PBEsol predicts that orthorhombic ZnCd2O3 (space group Cmc2_1, no. 36) has a formation energy of -1.17 eV per atom.
PBEsol predicts that tetragonal CuHg2InSe4 (space group I-42m, no. 121) has a formation energy of -0.31 eV per atom.
rev-vdW-DF2 predicts that orthorhombic HfTi2Ga (space group Pmmm, no. 47) has a formation energy of -0.26 eV per atom.
optB86b-vdW gives CaPd2As4 (space group I4/mmm) a formation energy of -0.30 eV per atom.
r2SCAN predicts that trigonal Sr2CaO3 (space group P-3m1, no. 164) has a formation energy of -3.07 eV per atom.
optPBE-vdW gives SrLuCo4Ge4 (space group Cmmm) a formation energy of -0.46 eV per atom.
PBEsol predicts that orthorhombic ordered HfSi0.5Ge0.5O4 (space group C222, no. 21) has a formation energy of -2.75 eV per atom.
HSE06 gives NbAuAl (space group I4mm) (remark: doubtful: it includes the strain energy of another functional's geometry) a formation energy of -0.34 eV per atom.
rVV10 gives Bi2Sb2SeSTe4 (space group P2/m) a formation energy of -0.25 eV per atom.
optPBE-vdW predicts that monoclinic Zn2Sn2AsBiSb2 (space group C2, no. 5) has a formation energy of -0.05 eV per atom.
RPA@r2SCAN predicts that MgScNO (space group P4/mmm) has a formation energy of -2.50 eV per atom.
LDA predicts that tetragonal CuNiSb (space group P4/nmm, no. 129) (remark: doubtful: it includes the strain energy of another functional's geometry) has a formation energy of -0.03 eV per atom.